Simulation summary

crystal; symmetry; case; theory; remark; result; observed
rock-salt zinc oxide(0 0 1); -; slab thickness = 12.8 Å; PBE+D3(BJ); -; ionization potential 5.07 eV; ZnO (P63mc): ionisation energy 8 eV (approximate)
cubic Ca4TeSe3; Pm-3m, #221; -; PBEsol+D3(BJ); -; volume 25.9 Å³/atom; -
tetragonal Al5Cu4Ir; P4/m, #83; neutral Al vacancy (8-fold site), 30-atom supercell, referenced to the pure elements; vdW-DF-cx; doubtful: it includes the strain energy of another functional's geometry; formation energy 0.71 eV; -
orthorhombic FeCrTe2(0 1 0); Imm2, #44; slab thickness = 5.7 Å; AM05; doubtful: it includes the strain energy of another functional's geometry; surface energy 0.86 J/m2; -